Simulation summary

- trigonal Cd<sub>6</sub>S<sub>3</sub>TeSe<sub>2</sub> (P31m): PET-OMat-S (machine-learned potential) bulk elastic modulus 46 GPa